Simulation summary

Task: estimate the DFT-r2SCAN result for the (100) surface of BeZnSe2 in Pmn21 (9.5 Å film).
Answer: valence band maximum below the vacuum level 6.1 eV

Task: estimate the DFT-r2SCAN result for a sheet of WMoS3Se (remark: doubtful).
Answer: valence band maximum below the vacuum level 5.7 eV